First-principles data

Compound & Space group & Case & Method & Density of states within about 0.2 eV of the Fermi level [states/eV per atom] \\
\hline
cubic Au2ScMg & No. 225 & (110) surface, 14.0 Å film & r2SCAN+SOC & 0.501 \\
hexagonal CoFe2 & No. 187 & - & PBEsol & 1.501 \\